{"formula": "Cd1 S1 Se5 Zn5", "sg": "#156", "case": "In-for-Zn substitution (In_Zn) (site 1 of 5), 1/15 substitution", "xc": "DFT-PBEsol", "energy of substitution [eV]": 1.40}
{"formula": "MnCo2Al", "sg": "Fm-3m", "case": "As substituting for Al, 1 in 8", "xc": "DFT-r2SCAN", "energy of substitution [eV]": -0.03}
{"formula": "Nb1 S1", "sg": "#164", "case": "Zr-for-Nb substitution (Zr_Nb), 1/18 substitution", "xc": "r2SCAN+SOC", "energy of substitution [eV]": -1.33}
{"formula": "K1 La1 O6 Ti2", "sg": "#12", "case": "S-for-O substitution (S_O) (4-fold site), 1/18 substitution", "xc": "TM", "remark": "doubtful: it includes the strain energy of another functional's geometry", "energy of substitution [eV]": 2.54}
{"formula": "Ge7 S3 Se2 Te2", "sg": "#1", "case": "I-for-Te substitution (I_Te) (site 2 of 2), 1/4 substitution", "xc": "DFT (LDA)", "energy of substitution [eV]": 0.32}
{"formula": "Ca3Pt4Si2", "sg": "C2/m", "case": "Ga substituting for Si, 1 in 6", "xc": "r2SCAN+rVV10", "energy of substitution [eV]": 0.28}
{"formula": "Pt4 S3 Se3 Te2", "sg": "#1", "case": "Sb-for-Te substitution (Sb_Te) (site 1 of 2), 1/4 substitution", "xc": "SevenNet-l3i5 (machine-learned potential)", "remark": "doubtful: it includes the strain energy of another functional's geometry", "energy of substitution [eV]": 0.26}
{"formula": "orthorhombic LaTaO4", "case": "Bi-for-Ta substitution (Bi_Ta), 1/4 substitution", "xc": "vdW-DF-C09", "remark": "doubtful: it includes the strain energy of another functional's geometry", "energy of substitution [eV]": 9.02}
{"formula": "Cu1 Mn2 Pd5", "sg": "#139", "case": "Co-for-Cu substitution (Co_Cu), 1/4 substitution", "xc": "DFT-r2SCAN", "energy of substitution [eV]": 0.37}
{"formula": "Sc8C3O", "sg": "R-3m", "case": "In substituting for Sc (next to 3 C), 1 in 16", "xc": "PET-OMAD-S (machine-learned potential)", "energy of substitution [eV]": 1.25}
{"formula": "B1 Cu1 S2", "sg": "#122", "case": "Hg-for-B substitution (Hg_B), 1/10 substitution", "xc": "AM05", "remark": "doubtful: it includes the strain energy of another functional's geometry", "energy of substitution [eV]": 2.08}
{"formula": "As6 In7 Sb1", "sg": "#1", "case": "S-for-As substitution (S_As) (site 5 of 6), 1/12 substitution", "xc": "PET-OMat-S (machine-learned potential)", "energy of substitution [eV]": -0.45}
{"formula": "BaCuSi2P3", "sg": "P21/m", "case": "Na substituting for Ba, 1 in 6", "xc": "DFT-PBEsol", "remark": "doubtful", "energy of substitution [eV]": 2.46}
{"formula": "As1 H1 Sr1", "sg": "#11", "case": "Se-for-As substitution (Se_As), 1/16 substitution", "xc": "DFT-PBEsol", "remark": "doubtful", "energy of substitution [eV]": -0.48}
{"formula": "Li2 O4 Rb2 Th1", "sg": "#12", "case": "S-for-O substitution (S_O) (4-fold site), 1/16 substitution", "xc": "DFT-HSE06", "remark": "doubtful: it includes the strain energy of another functional's geometry", "energy of substitution [eV]": 1.76}
{"formula": "zinc-blende AlSb", "case": "Ge-for-Al substitution (Ge_Al), 1/27 substitution", "xc": "AM05", "remark": "doubtful: it includes the strain energy of another functional's geometry", "energy of substitution [eV]": 0.91}